Compound	Space group	System	Theory	Remark	Result
isolated neutral H–Si atom pair	-	lowest-lying electronic state obtained	scalar-relativistic r²SCAN	-	energy gap between the two lowest electronic configurations found at 0.4 Å 0.91 eV; energy gap between the two lowest electronic configurations found at 0.45 Å 0.59 eV; energy gap between the two lowest electronic configurations found at 0.5 Å 0.27 eV; energy gap between the two lowest electronic configurations found at 0.6 Å 0.23 eV; energy gap between the two lowest electronic configurations found at 0.7 Å 0.54 eV; energy gap between the two lowest electronic configurations found at 0.8 Å 0.74 eV
Si0.5Ge0.5(100)-(2×1), with one Cl on each dimer atom	-	etch step (*Si)2(*SiCl)GeCl + Cl2(g) → (*Si)2GeCl2 + *SiCl2 (Cl2 breaking the Ge-Si dimer bond), at a site where one Ge atom starts bonded to Cl at 2.16, Si at 2.40, Si at 2.41, Si at 2.46 Å, 1.22 nm² cell	r²SCAN+rVV10	one random arrangement of the alloy	new Ge–Cl bond length in the product 2.24 angstrom; new Si–Cl bond length in the product 2.10 angstrom
organosilicate glass (SiCOH) with one methyl group to each Si (modelled as Si22C22O33H66)	-	reaction Si-O + HCl → Si-Cl + H-O of one molecule with one Si-O bond, at one 1.64 Å bond picked for a low transition state, with the attacked Si bonded to O at 1.62, O at 1.64, O at 1.65 and C at 1.84 Å, and the leaving O to 2 Si at an angle of 127° to the bond	rev-vdW-DF2 on r²SCAN+rVV10 geometries	not checked against measurements; the glass is a bond-switching model	energy of the pre-reaction complex relative to the gas-phase molecule and the bare glass -0.49 eV
gas-phase reaction [MoCl5]2 → 2 MoCl5	-	-	a collision-limit estimate on r²SCAN-D4//PBE0-D3(BJ)	not checked against measurements; a ground state's spin is unsure; at the collision or kT/h limit	log10 of an upper bound on the high-pressure rate constant in s⁻¹ at 200 °C 13.0; log10 of an upper bound on the high-pressure rate constant in s⁻¹ at 300 °C 13.1
Co (cobalt)	P63/mmc	cleavage fracture on a (0001) plane decorated with Ru_Co substitutional defects, Ru areal density 4.78 nm⁻², i.e. 1 per 4 in-plane primitive cells, uncharged cell, interlayer spacing 1.98 Å at the cut	PBEsol	-	unrelaxed E_sep (opening δ = 2.2 Å) 4.756 J m-2; rigid separation energy in the large-separation limit 5.114 J m-2
polar orthorhombic (Pca21) HfO2 with Ti on 6.25% of the cation sites	-	(111) film at +1% biaxial strain, one quasi-random Hf30Ti2O64 cell, uniform polarization reversal with oxygen crossing the cation planes, through Pbcm	HSE06 on r²SCAN+rVV10 geometries	-	calculated electronic band gap (at the transition state) 4.65 eV
Si	Fd-3m	Te on Si's site at the coherent twin boundary on (111), charge 0	r²SCAN (VASP)	-	relaxation volume far from the fault 10.8 Å³
(Gd, Nb) co-doped monoclinic HfO2 (P21/c) with 3.12% Gd and 3.12% Nb on the cation sites	-	relaxed lattice parameters and positions (zero stress), one Hf30GdNbO64 SQS, no configurational averaging	r²SCAN+rVV10	not checked against measurements	isotropic aggregate bulk modulus, (KV + KR)/2 183 GPa; VRH shear modulus 102 GPa
clean m-HfO2(-111)	-	Si atom (in SiH3; bonded to 3 H, and to O of the surface) of reacted SiH4 (split into SiH3 (on O) and H (on Hf)), adsorbate coverage of 0.76 per nm²	r²SCAN ΔSCF on r²SCAN+rVV10 geometries	its lab check passed, but had no case like this; other products may be lower	EB(Si 2p3/2) (adsorbate-free surface E_vac = 0, calibrated to one experimental line) 105.84 eV
TiSi2	Cmcm	off-center P on Ti's site	PBEsol	not checked against measurements	formation energy above that of the most favorable P site, at the Ti-rich extreme where the formation energy of a native defect falls to zero 4.71 eV; formation energy above that of the most favorable P site, at the Si-rich extreme where the formation energy of a native defect falls to zero 0.92 eV; relative formation energy of P (most stable site = 0) at chemical potentials midway between the two limits 2.82 eV
second intermediate in the aqueous cleavage of the Si-O bond of SiF3-OPO(OH)2 (a cluster model of phosphosilicate glass) by HF2⁻	-	3 further explicit waters, etchant at 1 mol/L, associative path; at this point: adduct	B3LYP-D4/C-PCM	-	internuclear distance of the scissile Si–O bond to the leaving group 1.678 angstrom
H atom transfer from adsorbed CH3CH2CH3 to the Si-terminated TaSi2(10-12) surface, leaving CH3CH2CH2*	-	-	RPBE//rev-vdW-DF2	the reactant is unbound in this method, so this means little	activation energy from the adsorbed reactant 1.54 eV
wurtzite aluminum nitride	-	Cd dopant on an Al site, most stable configuration of each charge state	HSE06	not checked against measurements	relaxation volume for q = +1, EF at the VBM 10.2 Å³; V_rel (q = +1, EF = CBM) 17.2 Å³; strain derivative of the defect formation energy, dE_f/dε, for biaxial tension in the (001) plane, q = +1, EF at the VBM -124 meV/%; strain derivative of the defect formation energy for uniaxial stress along [100] (tensile strain positive), charge state +1, EF at the VBM, minimum over defect orientations -83 meV/%; strain coefficient of the formation energy (tension positive) for uniaxial loading along [100] with free lateral relaxation, most positive over orientations, charge +1, Fermi level at EV -24 meV/%
Al(C2H5)3 surface species on the mixed Al–Ni termination of NiAl(110) with cyclopentadienyl (Cp) preadsorbed at an areal density of 1.8 nm⁻²	-	in-plane cell area 1.64 nm²	rev-vdW-DF2	this method missed its lab check on clean surfaces	adsorbate binding energy (negative = attractive) -1.21 eV
cuprite cuprous oxide	-	Fe dopant on a Cu site, growth conditions chosen to minimise the dopant's formation energy, chemical potentials of -1.89 eV (Fe) and 0 eV (Cu) referenced to the elements	r²SCAN with HSE06 band edges	not checked against measurements	defect formation energy ΔHD,q (q = +1, EF = EV) 1.06 eV; defect formation energy ΔHD,q (q = 0, EF = EV) 2.13 eV; formation energy ΔEf with the Fermi level at the center of the bandgap 2.07 eV
one In atom on free-standing graphene with a Stone-Wales defect	-	most stable binding configuration	r²SCAN+rVV10	the atom heals the defect; the spin state depends on the k-mesh	Hirshfeld atomic spin moment, In 0.00 Bohr magnetons; N↑ − N↓ 0 Bohr magnetons